Crystal & Case & Functional & Remark & C_Q (e²qQ/h) of ¹⁷O [MHz] \\
\hline
InGaZnO4 in a low-density amorphous state at 4.75 g/cm³ & O atom (bonded to 2 Ga and 1 Zn; 3.63 Å from the defect) at an O vacancy holding two H (charge 0; as two H on metals; the missing O was bonded to 2 In, 1 Ga and 1 Zn; nearest metals In at 2.0 Å, Ga at 2.3 Å, Zn at 2.6 Å, In at 2.6 Å and Zn at 3.5 Å) & HSE06 on r2SCAN geometries & such values missed their lab check; a learned potential made the glass; includes a lasting rearrangement of the glass & 5.34 \\